First-principles data

Task: estimate the optB88-vdW result for Rb2HfCl4Br2 (I4/m).
Answer: heat of formation -2.2 eV atom⁻¹

Q: What does SevenNet-0+D3(BJ) (machine-learned potential) give for Hf₂GeS₄Se₂ (Cm, no. 8) (with the lattice vectors of Hf₂ZrS₄Se₂) (remark: without LO-TO splitting)?
A: The highest phonon wavenumber at q = 0 (without LO–TO splitting) is 305 cm-1.

Q: What does DFT-r2SCAN give for ScWN3 (Ama2)?
A: The lowest ω_opt(Γ) (< 0 if imaginary) is 89.59 cm-1, the average electronic part of the relative permittivity is 7.825 and the isotropically averaged refractive index n(λ → ∞) is 2.797.

Task: estimate the DFT-PBEsol result for Mg₄SSe₃ (R3m, no. 160) (remark: without LO-TO splitting).
Answer: highest phonon wavenumber at q = 0 (without LO–TO splitting) 364 cm-1